At the r2SCAN meta-GGA level, RuCu3Al4 [P4/mmm] shows an E_f of -0.38 eV atom⁻¹.
According to r2SCAN meta-GGA, tetragonal Re4Fe2PtPd3 [P4mm, #99] (lattice parameters set to Re4Fe2PtNi3 values) has a net spin moment of 0.41 μB/atom.
According to MACE-MPA-0 (machine-learned potential), Ag2InGaO4 [P312] has an E_f of -1.26 eV atom⁻¹.
According to rSCAN, trigonal Sn6SiC [P3m1, #156] (remark: doubtful: it includes the strain energy of another functional's geometry) has an E_f of 0.51 eV atom⁻¹.
At the r2SCAN+rVV10 level, Tl2MnSiSe4 [I-42m] shows a calculated energy gap of 0.87 eV.
At the MACE-MPA-0 (machine-learned potential) level, monoclinic Ni8As2P [C2/m, #12] shows a mean atomic volume of 11.7 Å^3/atom.
According to optPBE-vdW, hexagonal MgSc2SiO6 [P-6m2, #187] (remark: without LO-TO splitting) has a highest-frequency Γ mode without LO–TO splitting of 1004 cm-1.
According to r2SCAN meta-GGA, Ba2MgN2 [I4/mmm] (remark: doubtful) has an E_f of -0.56 eV atom⁻¹.
According to DFT (PBEsol), tetragonal AgCu [P4/mmm, #123] (+2% [100] uniaxial strain) (remark: doubtful) has a σ_uniaxial (tensile > 0) of 2.006 GPa.
According to DFT (PBEsol), cubic ordered Sn0.375Ge0.625 [P-43m, #215] has a mean density of states in a window of roughly ±0.2 eV centred on EF of 0.059 states/eV per atom.
According to HSE06 hybrid DFT, trigonal Pb2Bi2S3Po2 [P-3m1, #164] (remark: doubtful: it includes the strain energy of another functional's geometry) has an E_f of -0.39 eV atom⁻¹.
According to MS2, tetragonal CaPb2Se3 [I4/mmm, #139] (lattice parameters set to CaPb2S3 values) has a calculated minimum direct band gap of 0.715 eV.
At the PET-MAD-S 1.6 (machine-learned potential) level, tetragonal TiAu4 [I4/m, #87] (+1% isotropic strain within the (001) plane) shows a mean atomic volume of 17.1 Å^3/atom.
At the DFT-LDA level, BeCu2GeSe4 [I-42m] (remark: doubtful: it includes the strain energy of another functional's geometry) shows an E_f of -0.34 eV atom⁻¹.
According to PBEsol+SOC, trigonal Rh2Cu7 [P-31m, #162] has a mean density of states in a window of roughly ±0.2 eV centred on EF of 0.510 states/eV per atom.
At the DFT-LDA level, monoclinic C13H11Br2N2Sb [Cm, #8] (remark: doubtful) shows an average electron effective mass of 3.83 mₑ.
At the r2SCAN meta-GGA level, tetragonal LaPdAuSn2 [P4/nmm, #129] shows a mean atomic volume of 23.5 Å^3/atom.
According to r2SCAN meta-GGA, palmierite-type strontium orthovanadate (+3% isotropic strain within the (0001) plane) has a strain energy of 9.614 meV per atom and a half-trace of the in-plane stress tensor (compression negative) of 3.691 GPa.
According to r2SCAN-L, orthorhombic Hf2RuPdP2 [Ama2, #40] has a harmonic average of the effective mass of holes over crystal directions of 0.424 mₑ.
According to r2SCAN meta-GGA, rhombohedral PtAgF6 [R-3, #148] (under 12 GPa pressure) has a mean atomic volume of 11.5 Å^3/atom.
According to SCAN+rVV10, tetragonal Zr2FeIr [P4/mmm, #123] (FM configuration) has a calculated energy gap of 0.00 eV.
According to HSE06 hybrid DFT, Sc4FeZn3 [P4/mmm] has a calculated energy gap of 0.00 eV.
At the DFT (PBEsol) level, rhombohedral CsBiS2 [R3m, #160] shows a frequency of the lowest Γ-point optical mode (negative values denote imaginary frequencies) of 42.59 cm-1, a ⟨ε∞⟩ of 7.913 and a directionally averaged long-wavelength refractive index of 2.813.
According to DFT (PBEsol), Ti3NbAl2 [P4/mmm] has a mean density of states in a window of roughly ±0.2 eV centred on EF of 0.823 states/eV per atom.